HISS gives a (11-20)-oriented hexagonal Ag3Al surface (space group #187) (8.7 Å film) a calculated band gap of 0.00 eV.
r2SCAN predicts that a film, in (10-11) orientation, of Ti4Mo3 (about 11 Å thick ({433} on the underlying cubic axes), with Hf for the outermost Ti) has an electronic density of states near the Fermi level (within about 0.2 eV) of 1.301 states/eV per atom.
HSE06 predicts that a two-dimensional (2D) nanosheet of W2Mo3Se10 has an electron affinity of 3.63 eV.
HSE06 predicts that a (010)-oriented orthorhombic PuOsB4 surface (space group #65) (14.1 Å film) (remark: not the ground state) has an electronic density of states near the Fermi level (within about 0.2 eV) of 0.161 states/eV per atom, a DOS spin polarization near E_F of 18.28 % and a maximum local spin moment of 4.485 μ_B.